First-principles data

r2SCAN gives PbGe3Si (Imm2) (under uniaxial strain of +3% in the [010] direction) a lowest optical phonon at the zone centre (negative if imaginary) of 33.94 cm⁻¹.
LDA gives BaCaHf2O6 (Imm2) a computed band gap of 3.96 eV.